Task: estimate the r²SCAN result for a (02-21) slab of rhombohedral Ba<sub>3</sub>O [R-3] (remark: perhaps lowered by a distortion).
Answer: γ<sub>surf</sub> 0.13 J m⁻²

Q: What does r²SCAN give for a (01-11) slab of trigonal PbCu<sub>2</sub>SiS<sub>4</sub> [P3<sub>2</sub>21] (remark: may be polar)?
A: The γ<sub>surf</sub> is 0.43 J m⁻².

Q: What does r²SCAN give for a (10-10) slab of hexagonal GdCd<sub>3</sub> [P6<sub>3</sub>/mmc]?
A: The γ<sub>surf</sub> is 0.77 J m⁻².

Q: What does r²SCAN+rVV10 give for a (102) slab of tetragonal Cd<sub>3</sub>ZnS<sub>4</sub> [I-42m]?
A: The γ<sub>surf</sub> is 0.60 J m⁻².

Task: estimate the r²SCAN result for a (20-1) slab of monoclinic Ta<sub>2</sub>NiSi<sub>2</sub> [C2/m] (no spin).
Answer: γ<sub>surf</sub> 2.29 J m⁻²

Q: What does r²SCAN give for the (10-12) surface of ZnTi4N3 [P63/mmc]?
A: The γ<sub>surf</sub> is 1.97 J m⁻².

Task: estimate the r²SCAN result for a (10-14) slab of rhombohedral Ba<sub>2</sub>HgO<sub>3</sub> [R-3m].
Answer: γ<sub>surf</sub> 0.33 J m⁻²

Q: What does r²SCAN+rVV10 give for a (0001) slab of Zr<sub>2</sub>CSe MAX phase [P6<sub>3</sub>/mmc]?
A: The γ<sub>surf</sub> is 1.71 J m⁻².

Task: estimate the r²SCAN result for a (211) slab of orthorhombic Na<sub>2</sub>SiP<sub>2</sub> [Ibam].
Answer: γ<sub>surf</sub> 0.44 J m⁻²

Task: estimate the r²SCAN+U+rVV10 result for a (010) slab of beta-chromium orthophosphate [Cmcm].
Answer: γ<sub>surf</sub> 1.32 J m⁻²

Q: What does r²SCAN give for a (21-30) slab of hexagonal Ni<sub>7</sub>B<sub>3</sub> [P6<sub>3</sub>mc] (no spin)?
A: The γ<sub>surf</sub> is 2.56 J m⁻².

Q: What does r²SCAN+rVV10 give for a (010) slab of monoclinic VSe<sub>2</sub>I<sub>2</sub> [C2/m]?
A: The γ<sub>surf</sub> is 0.21 J m⁻².